At the LAK on r²SCAN geometries level, an In atom (bonded to 6 O; 3.64 Å from the defect) at an O vacancy (charge +2; the missing O was bonded to 2 Ga and 1 Zn; nearest metals Zn at 2.0 Å, Ga at 2.4 Å, Ga at 3.0 Å, Zn at 3.5 Å and In at 3.6 Å) in amorphous In-Ga-Zn-O (In:Ga:Zn = 1:4:1) (remark: such values missed their lab check, which had only other elements; a learned potential made the glass) shows a quadrupole coupling C_Q of ¹¹⁵In of -125 MHz.